[r2SCAN molecular dynamics] H/Si(110) with one H atop every surface Si atom, recoil ejection of SiH from the surface, kick 25° from the outward normal at a random open azimuth to the group SiH as a whole, which has 3 Si-Si bonds to the surface and whose Si lies 1.22 Å below the highest atom, 1.25 nm² cell at 0 K, one trajectory after a recoil of 11.61 eV: change in SiH height from 0 to 66.26 fs = 3.50 Å, change in SiH height from 0 to 81.82 fs = 4.00 Å, change in SiH height from 0 to 100.91 fs = 4.52 Å